First-principles data

HSE06 on r2SCAN geometries gives an additional zinc atom in the amorphous SrTiO3 matrix (mean over cells' lowest sites) (remark: not checked against measurements; a learned potential made the glass; a charge between them is left out, as it didn't stay on the guest) a (2+/0) defect level above the top of the valence band of 3.87 eV. DFT-r2SCAN gives an iridium-for-aluminum substitution (Ir_Al) in wurtzite AlN (space group P63mc) (net spin 1 μB at charge -3 and 0 μB at charge -4) (remark: an unsure charge correction; one charge would lose its carrier to a band; this method missed its lab check) a (3−/4−) defect level above the top of the valence band of 4.96 eV and a (3−/4−) defect level below the bottom of the conduction band of -0.05 eV. r2SCAN with HSE06 band edges predicts that a bismuth-for-gallium substitution (Bi_Ga) in Ga7AlAs8 (space group F-43m) (an ordered alloy, on the 4a site with 4 As neighbours at a mean 2.46 Å) (remark: spin-orbit coupling matters here, and is left out) has a (+/0) defect level above the top of the valence band of 0.83 eV and a donor ionization energy (+/0) of 0.65 eV. r2SCAN+rVV10 predicts that an interstitial atom of H sitting inside the free-standing GaSe monolayer (remark: one charge is never the lowest in HSE06 (negative U); such values missed their lab check) has a (+/0) defect level above the top of the valence band of 1.54 eV, a donor ionization energy (+/0) of 1.05 eV, a Fermi-level position of the +1/0 charge-state transition, with the vacuum level as zero of -4.54 eV, an acceptor ionization energy (0/−) of 1.14 eV, a (0/−) defect level below the bottom of the conduction band of 1.45 eV and a Fermi-level position of the 0/-1 charge-state transition, with the vacuum level as zero of -4.94 eV.